Compound, Symmetry, Case, Method, Remark, Result
orthorhombic Zr2NiPd, Pmc21, -, MACE-MPA-0 (machine-learned potential), -, "Voigt–Reuss–Hill shear modulus 33.16 GPa; Young's modulus (Voigt–Reuss–Hill average) 91.15 GPa; νH 0.374; polycrystalline longitudinal elastic wave velocity vl 4.546 km/s; speed of sound (shear waves, polycrystal) 2.037 km/s; ΘD (elastic) 260.8 K"
Bi12ZrO20, I23, -, MACE-MPA-0 (machine-learned potential), -, Voigt–Reuss–Hill shear modulus 13.50 GPa; Young's modulus (Voigt–Reuss–Hill average) 36.56 GPa; c11 94.96 GPa; c12 15.17 GPa; c44 5.17 GPa; νH 0.354
PbGe2Si5, Pmm2, -, PET-OMAD-S (machine-learned potential), -, "Voigt–Reuss–Hill shear modulus 35.30 GPa; Young's modulus (Voigt–Reuss–Hill average) 90.61 GPa; νH 0.283; polycrystalline longitudinal elastic wave velocity vl 5.087 km/s; speed of sound (shear waves, polycrystal) 2.797 km/s; ΘD (elastic) 327.9 K"
orthorhombic SrLi2Ni, Cmcm, cell parameters taken from SrLi2Pd, PET-OMat-S (machine-learned potential), -, "Voigt–Reuss–Hill shear modulus 14.79 GPa; Young's modulus (Voigt–Reuss–Hill average) 35.32 GPa; νH 0.194; polycrystalline longitudinal elastic wave velocity vl 3.742 km/s; speed of sound (shear waves, polycrystal) 2.307 km/s; ΘD (elastic) 263.0 K"
orthorhombic HfWB2, Amm2, -, PET-OMat-S (machine-learned potential), -, "Voigt–Reuss–Hill shear modulus 187.7 GPa; Young's modulus (Voigt–Reuss–Hill average) 452.6 GPa; νH 0.205; polycrystalline longitudinal elastic wave velocity vl 6.048 km/s; speed of sound (shear waves, polycrystal) 3.682 km/s; ΘD (elastic) 536.3 K"
tetragonal ScTi3P2, I4mm, -, PET-OMat-S (machine-learned potential), -, Voigt–Reuss–Hill shear modulus 77.51 GPa; Young's modulus (Voigt–Reuss–Hill average) 193.6 GPa; c11 197.9 GPa; c12 99.86 GPa; c13 74.54 GPa; c33 265.3 GPa
tetragonal Zr2WAl2, P4/mbm, -, PET-MAD-S 1.6 (machine-learned potential), -, Voigt–Reuss–Hill shear modulus 70.70 GPa; Young's modulus (Voigt–Reuss–Hill average) 178.7 GPa; c11 199.6 GPa; c12 128.2 GPa; c13 86.69 GPa; c33 157.7 GPa
monoclinic Mg2Be2Zn3S7, Cm, -, MACE-MPA-0 (machine-learned potential), -, "Voigt–Reuss–Hill shear modulus 31.04 GPa; Young's modulus (Voigt–Reuss–Hill average) 81.08 GPa; νH 0.306; polycrystalline longitudinal elastic wave velocity vl 6.069 km/s; speed of sound (shear waves, polycrystal) 3.208 km/s; ΘD (elastic) 399.0 K"
orthorhombic BaAg2ZnSi, Imm2, -, PET-MAD-S 1.6 (machine-learned potential), -, "Voigt–Reuss–Hill shear modulus 11.46 GPa; Young's modulus (Voigt–Reuss–Hill average) 32.09 GPa; νH 0.400; polycrystalline longitudinal elastic wave velocity vl 3.251 km/s; speed of sound (shear waves, polycrystal) 1.329 km/s; ΘD (elastic) 157.8 K"
tetragonal PtPd6Au, P4/mmm, -, EAM (force field), -, Voigt–Reuss–Hill shear modulus 49.67 GPa; Young's modulus (Voigt–Reuss–Hill average) 137.0 GPa; c11 231.2 GPa; c12 172.2 GPa; c13 167.7 GPa; c33 222.3 GPa
triclinic Ga2Si4O11, P-1, -, MACE-MPA-0+D3(BJ) (machine-learned potential), -, Voigt–Reuss–Hill shear modulus 30.40 GPa; Young's modulus (Voigt–Reuss–Hill average) 79.52 GPa; νH 0.308
hexagonal Li6AsBi, P-6m2, -, LDA, -, Voigt–Reuss–Hill shear modulus 26.19 GPa; Young's modulus (Voigt–Reuss–Hill average) 62.09 GPa; c11 79.84 GPa; c12 21.09 GPa; c13 2.15 GPa
rhombohedral Na2SrBe2F8, R-3m, -, SevenNet-0+D3(BJ) (machine-learned potential), -, Voigt–Reuss–Hill shear modulus 17.55 GPa; Young's modulus (Voigt–Reuss–Hill average) 47.47 GPa; c11 78.05 GPa; c12 39.33 GPa; c13 35.16 GPa; c33 112.7 GPa
tetragonal SnTiO3, P4mm, -, SevenNet-l3i5+D3(BJ) (machine-learned potential), -, Voigt–Reuss–Hill shear modulus 37.04 GPa; Young's modulus (Voigt–Reuss–Hill average) 94.08 GPa; c11 154.0 GPa; c12 70.72 GPa; c13 43.26 GPa; c33 65.23 GPa
rhombohedral Hf2MnNi3, R-3m, -, PET-OMat-S (machine-learned potential), -, Voigt–Reuss–Hill shear modulus 63.59 GPa; Young's modulus (Voigt–Reuss–Hill average) 166.5 GPa; c11 235.0 GPa; c12 82.39 GPa; c13 104.8 GPa; c33 260.7 GPa
orthorhombic Nb8Pd, Fmmm, -, MACE-MPA-0 (machine-learned potential), -, "Voigt–Reuss–Hill shear modulus 37.50 GPa; Young's modulus (Voigt–Reuss–Hill average) 105.3 GPa; νH 0.403; polycrystalline longitudinal elastic wave velocity vl 5.136 km/s; speed of sound (shear waves, polycrystal) 2.068 km/s; ΘD (elastic) 266.7 K"
MoCoGaC, P-3m1, -, PET-OMat-S (machine-learned potential), -, Voigt–Reuss–Hill shear modulus 80.08 GPa; Young's modulus (Voigt–Reuss–Hill average) 208.6 GPa; c11 268.9 GPa; c12 96.35 GPa; c13 150.1 GPa; c33 264.4 GPa
rhombohedral Hf3MoC2N2, R-3m, -, PET-OMat-S (machine-learned potential), -, Voigt–Reuss–Hill shear modulus 151.9 GPa; Young's modulus (Voigt–Reuss–Hill average) 380.9 GPa; c11 451.4 GPa; c12 149.5 GPa; c13 172.7 GPa; c33 427.3 GPa
tetragonal VMoPd8, P4/m, -, SevenNet-0 (machine-learned potential), -, Voigt–Reuss–Hill shear modulus 30.21 GPa; Young's modulus (Voigt–Reuss–Hill average) 85.76 GPa; c11 209.0 GPa; c12 145.0 GPa; c13 175.9 GPa; c33 183.4 GPa
rhombohedral EuPtAl2, R-3m, -, MACE-MPA-0 (machine-learned potential), -, "Voigt–Reuss–Hill shear modulus 32.84 GPa; Young's modulus (Voigt–Reuss–Hill average) 85.59 GPa; ΔE relative to Cmcm 108.9 meV atom⁻¹; νH 0.303; polycrystalline longitudinal elastic wave velocity vl 3.920 km/s; speed of sound (shear waves, polycrystal) 2.084 km/s"
Ir3Fe3Cu2, Cmmm, -, PET-OMat-S (machine-learned potential), -, "Voigt–Reuss–Hill shear modulus 87.57 GPa; Young's modulus (Voigt–Reuss–Hill average) 227.3 GPa; νH 0.298; polycrystalline longitudinal elastic wave velocity vl 4.665 km/s; speed of sound (shear waves, polycrystal) 2.502 km/s; ΘD (elastic) 354.4 K"
cubic NaBaTiBiO6, F-43m, -, PBEsol, -, Voigt–Reuss–Hill shear modulus 80.01 GPa; Young's modulus (Voigt–Reuss–Hill average) 203.4 GPa; c11 292.3 GPa; c12 76.26 GPa; c44 65.34 GPa
tetragonal NiCuAl2, P4/mmm, -, PET-OMat-S (machine-learned potential), -, Voigt–Reuss–Hill shear modulus 55.81 GPa; Young's modulus (Voigt–Reuss–Hill average) 147.4 GPa; c11 170.0 GPa; c12 123.2 GPa; c13 121.1 GPa; c33 163.5 GPa
tetragonal RhCo3Ni2Al6, I4/mmm, -, r²SCAN, doubtful, Voigt–Reuss–Hill shear modulus 110.1 GPa; Young's modulus (Voigt–Reuss–Hill average) 273.8 GPa; c11 340.0 GPa; c12 57.42 GPa; c13 127.8 GPa; c33 291.9 GPa